Simulation summary

r2SCAN gives AuKO2 (Cmcm) a formation energy of -0.90 eV atom⁻¹.